formula	system	method	remark	O 1s binding energy shift in the initial-state approximation, relative to the O mean in the pristine film [eV]	initial-state ΔBE(O 1s) vs. the same atom without the defect [eV]
amorphous InGaZnO_x (In/Ga/Zn molar ratio 3/1/2)	O atom (bonded to 3 In and 1 Zn; 2.54 Å from the defect) at interstitial H (charge -1; as H on metal; nearest metals Ga at 1.8 Å, In at 1.8 Å, Zn at 2.9 Å, In at 3.0 Å and In at 3.3 Å)	r2SCAN	not checked against measurements; a learned potential made the glass; usually not the lowest form at this charge; without the cell's charged background, about 0.2 eV higher per unit of positive charge; with the core hole its sign may differ	-0.46	-0.32
amorphous InGaZnO_x (In/Ga/Zn molar ratio 2/1/1)	O atom (bonded to 2 In and 2 Zn; 3.09 Å from the defect) at interstitial H (charge -1; as H on metal; nearest metals Zn at 1.6 Å, In at 2.0 Å, In at 2.4 Å, Zn at 2.8 Å and Ga at 3.7 Å)	r2SCAN	not checked against measurements; a learned potential made the glass; usually not the lowest form at this charge; includes a lasting rearrangement of the glass; without the cell's charged background, about 0.2 eV higher per unit of positive charge; with the core hole its sign may differ	0.14	0.35